LAK on r2SCAN geometries gives an O atom (bonded to 2 In and 1 Ga at 1.82 to 2.22 Å) in underdense amorphous InGaZnO4 of density 4.75 g/cm³ (non-defective cell, melt-quench realization 4) (remark: such values missed their lab check; a learned potential made the glass; the sign means little, as η is near 1) a nuclear quadrupole coupling constant C_Q of ¹⁷O of -3.17 MHz.